Simulation summary

* (001)-stacked superlattice of perovskite-structured SrTiO$_{3}$ and SrHfO$_{3}$, (3,1) stacking, σ = 0, Pc, pseudocubic setting, a ≤ b: r2SCAN+rVV10 (remark: not checked against measurements; functionals disagree on how polar it is; the cell is polar, so this may be a frozen ferroelectric's response; its symmetry isn't settled; omits the quantum motion that keeps real SrTiO3 non-polar) ionic polarization from formal charges 13.0 μC/cm²
* non-polar orthorhombic (Pbcn) HfO2 with Sr on 3.12% of the cation sites and W on 3.12% of the cation sites, stress-free, one quasi-random Hf30SrWO64 cell: PBEsol (remark: not checked against measurements) shortest edge of the pseudocubic cell 4.927 Å, middle edge of the pseudocubic cell 5.199 Å, longest edge of the pseudocubic cell 5.695 Å
* aqueous Al-As scission with HF as the etching species (Al(OH)$_{2}$(H$_{2}$O)-AsH$_{2}$ cluster for AlAs), 1 M etchant, 3 more waters treated explicitly, bond from the metal to the incoming group forms first: PBE0-D3(BJ)/SMD//B3LYP-D4 (remark: this method missed its lab check; the metal has fewer neighbors than in many solids, so may react far more easily than its film; the metal may hold too few waters; ωB97M-V's barriers on metals are below measured ones) Gibbs energy barrier at 25 °C (largest rise from the reactants or any minimum reached first) 44.0 kJ/mol, log10 of the Eyring rate per bond in s⁻¹ (25 °C, 1 mol/L of etchant) 5.1
* amorphous InGaZnO_x (In/Ga/Zn molar ratio 2/1/2), O atom (bonded to 2 In, 1 Ga and 1 Zn; 3.51 Å from the defect) at interstitial H (charge +1; as a hydroxyl; nearest metals Zn at 2.5 Å, In at 2.7 Å, Zn at 2.7 Å, In at 2.8 Å and In at 3.5 Å): r2SCAN (remark: such values missed their lab check; a learned potential made the glass; includes a lasting rearrangement of the glass) quadrupole coupling C_Q of ¹⁷O -3.01 MHz, field-gradient asymmetry η 0.87